First-principles data

- Cu4Zn2TiGeS8 [Pm]: PET-OMAD-S (machine-learned potential) G_VRH 28.71 GPa, Young's modulus (Voigt–Reuss–Hill average) 77.31 GPa, maximum zone-centre phonon frequency ω_max of the modelled cell 421.4 cm^-1, E_mix (ref. Cu2ZnTiS4 and Cu2ZnGeS4, both Pmn21) -0.509 meV/atom, Hill-averaged Poisson ratio 0.346, polycrystalline longitudinal sound velocity 5.311 km/s
- WSr2O5 [C2]: MACE-MPA-0 (machine-learned potential) G_VRH 18.62 GPa, Young's modulus (Voigt–Reuss–Hill average) 50.30 GPa, maximum zone-centre phonon frequency ω_max of the modelled cell 762.4 cm^-1, Hill-averaged Poisson ratio 0.350, polycrystalline longitudinal sound velocity 3.976 km/s, polycrystalline transverse sound velocity 1.908 km/s